Computed values

crystal; symmetry; theory; result
EuZr(BO3)2; R-3; DFT (r2SCAN); "field gradient Vzz (O) -5.34 ×10²¹ V/m²; field gradient's asymmetry (O) 0.98; quadrupole coupling size (O) 3.31 MHz; highest NQR line (O) 0.878 MHz"
ZrCo5Si3; P6_3/m; DFT (r2SCAN); "field gradient Vzz (Zr) 4.56 ×10²¹ V/m²; field gradient's asymmetry (Zr) 0.20; quadrupole coupling size (Zr) 19.4 MHz; highest NQR line (Zr) 5.77 MHz"
Zr2CuIn3; Cm; DFT (r2SCAN); "field gradient Vzz (Cu) -0.89 ×10²¹ V/m²; field gradient's asymmetry (Cu) 0.55; quadrupole coupling size (Cu) 4.72 MHz; highest NQR line (Cu) 2.48 MHz"
Ca2Cu3Ga4; Fmmm; DFT (r2SCAN); "field gradient Vzz (Ca) -1.65 ×10²¹ V/m²; field gradient's asymmetry (Ca) 0.27; quadrupole coupling size (Ca) 1.63 MHz; highest NQR line (Ca) 0.346 MHz; field gradient Vzz (Ga) -5.81 ×10²¹ V/m²; field gradient's asymmetry (Ga) 0.03"
C14H12Ag2N8S2; Aea2; r2SCAN+rVV10; "field gradient Vzz (Ag) 6.36 ×10²¹ V/m²; field gradient's asymmetry (Ag) 0.75; field gradient Vzz (S) 20.5 ×10²¹ V/m²; field gradient's asymmetry (S) 0.18; quadrupole coupling size (S) 34.4 MHz; highest NQR line (S) 17.3 MHz"
RbPbMoF6; Imma; r2SCAN+U; "field gradient Vzz (Mo) 10.6 ×10²¹ V/m²; field gradient's asymmetry (Mo) 0.08; quadrupole coupling size (Mo) 5.65 MHz; highest NQR line (Mo) 1.69 MHz"
Ir3Ga2S2; R-3m; DFT (r2SCAN); "field gradient Vzz (S) -1.44 ×10²¹ V/m²; field gradient's asymmetry (S) 0.00; quadrupole coupling size (S) 2.41 MHz; highest NQR line (S) 1.21 MHz"
Nb4Ir5Zn; P4/mmm; DFT (r2SCAN); "field gradient Vzz (Zn) -0.31 ×10²¹ V/m²; field gradient's asymmetry (Zn) 0.00; quadrupole coupling size (Zn) 0.912 MHz; highest NQR line (Zn) 0.274 MHz"